First-principles data

Task: estimate the scalar-relativistic r2SCAN result for an isolated pair of neutral Li and Y atoms (lowest electronic state found, head-on collision, by centre-of-mass energy) (remark: not checked against measurements).
Answer: minimum internuclear distance at a collision energy of 1 eV 1.897 Å, minimum internuclear distance at a collision energy of 3 eV 1.620 Å, minimum internuclear distance at a collision energy of 10 eV 1.298 Å, minimum internuclear distance at a collision energy of 30 eV 1.022 Å, minimum internuclear distance at a collision energy of 100 eV 0.724 Å and minimum internuclear distance at a collision energy of 300 eV 0.500 Å